Computed values

With ωB97M-V//ωB97X-D3(BJ), we obtain for the gas-phase reaction Ru(cyclo[CHCHCHCHN])(EtCp) + Si(NH2)4 → Ru(NHSi(NH2)3)(EtCp) + cyclo[CHCHCHCHNH] (second reactant: a molecular model of an amino group; surface modeled: silicon nitride) (remark: not checked against measurements; the new group bends back onto the metal, which a surface may not allow) a ΔH_rxn at 298 K of 110.6 kJ/mol, a reaction Gibbs free energy (T = 100 °C, p = 1 bar) of 104.1 kJ/mol, a reaction Gibbs free energy (T = 200 °C, p = 1 bar) of 103.2 kJ/mol, a reaction Gibbs free energy (T = 300 °C, p = 1 bar) of 102.5 kJ/mol and a reaction Gibbs free energy (T = 400 °C, p = 1 bar) of 102.0 kJ/mol.
Calculations on the gas-phase reaction W(OEt)6 → WH(OEt)5 + MeCHO with ωB97M-V//PBE0-D3(BJ) (remark: not checked against measurements) yield an enthalpy of reaction at 298 K of 157.4 kJ/mol, a ΔG_rxn at 298 K and 1 bar of 102 kJ/mol, a ΔG_rxn at 500 K and 1 bar of 62 kJ/mol and a ΔG_rxn at 700 K and 1 bar of 24 kJ/mol.
With PW6B95-D3(BJ)//ωB97X-D3(BJ), we obtain for the gas-phase reaction RuCp2 + C6H5OH → Ru(OC6H5)Cp + CpH (second reactant: a molecular model of a phenolic hydroxyl; surface modeled: an oxidised carbon mask, or a resist) (remark: not checked against measurements; the new group bends back onto the metal, which a surface may not allow) a ΔH_rxn at 298 K of 230.9 kJ/mol.
Calculations on the gas-phase reaction V(OMe)4 + NH3 → V(NH2)(OMe)3 + MeOH with ωB97M-V//PBE0-D3(BJ) (remark: not checked against measurements) yield an enthalpy of reaction at 298 K of 45.8 kJ/mol, a ΔG_rxn at 298 K and 1 bar of 39 kJ/mol, a ΔG_rxn at 500 K and 1 bar of 33 kJ/mol and a ΔG_rxn at 700 K and 1 bar of 25 kJ/mol.
With ωB97M-V//ωB97X-D3(BJ), we obtain for the gas-phase ligand-exchange reaction MoCl5 + Si2H6 → MoHCl4 + SiH3SiH2Cl (remark: not checked against measurements) a ΔH_rxn at 298 K of -40.0 kJ/mol, a reaction Gibbs free energy (T = 100 °C, p = 1 bar) of -50.5 kJ/mol, a reaction Gibbs free energy (T = 200 °C, p = 1 bar) of -52.9 kJ/mol, a reaction Gibbs free energy (T = 300 °C, p = 1 bar) of -55.1 kJ/mol and a reaction Gibbs free energy (T = 400 °C, p = 1 bar) of -57.2 kJ/mol.
With ωB97M(2)//PBE0-D3(BJ), we obtain for the gas-phase reaction Te(iPr)2 + HF → Te(iPr)F + C3H8 (remark: not checked against measurements) an enthalpy of reaction at 298 K of 10.8 kJ/mol.
Calculations on the gas-phase reaction SiBr4 + H2S → SiBr3(SH) + HBr with ωB97M(2)//PBE0-D3(BJ) (remark: not checked against measurements) yield an enthalpy of reaction at 298 K of 27.1 kJ/mol.
With PW6B95-D3(BJ)//ωB97X-D3(BJ), we obtain for the gas-phase addition Mo((CH3)3CN)2(N(CH3)2)2 + H2O → Mo((CH3)3CNH)((CH3)3CN)(N(CH3)2)2(OH) (remark: not checked against measurements) a ΔH_rxn at 298 K of -12.1 kJ/mol.
With ωB97M(2)//PBE0-D3(BJ), we obtain for the gas-phase reaction Mg(OtBu)2 + H2O → Mg(OH)(OtBu) + tBuOH (remark: not checked against measurements) an enthalpy of reaction at 298 K of 1.7 kJ/mol.
Calculations on the gas-phase oxidative addition Rh(EtCp) + NH3 → RhH(EtCp)(NH2) with PBE0-D3(BJ)//ωB97X-D3(BJ) (remark: the same calculation in ωB97M-V missed its lab check on transition metals' reaction enthalpies) yield a ΔH_rxn at 298 K of -126.8 kJ/mol.
Calculations on the gas-phase reaction Al(N(CH3)2)2(hfac) → Al(CH3NCH2)(hfac) + HN(CH3)2 (hfac: hexafluoroacetylacetonate) with optB88-vdW//PBE0-D3(BJ) (remark: not checked against measurements) yield an enthalpy of reaction at 298 K of 283.2 kJ/mol.
Calculations on the gas-phase reaction CH2CHCHCH2 → CH2CHCHCH + H with RPBE//PBE0-D3(BJ) (remark: not checked against measurements) yield an enthalpy of reaction at 298 K of 439.9 kJ/mol.